crystal; space group; case; functional; remark; result
Hf₇CN₆; R3̄m; -; r2SCAN; -; average DOS within approximately ±0.4 eV of the Fermi level 0.275 states/eV per atom
Ta₂W₂Se₇Te; P1; uniaxially strained by +2.4% along [001]; PBE+D3(BJ); doubtful: it relaxed to a cell whose proportions differ from the given one's by over 8%; "average DOS within approximately ±0.4 eV of the Fermi level 0.491 states/eV per atom; strain energy 4.910 meV/atom; tension-positive uniaxial stress 3.293 GPa"